Simulation summary

Calculations on tetragonal CdRbAs (P4/nmm, no. 129) with r2SCAN+rVV10 yield a bulk elastic modulus of 29 GPa.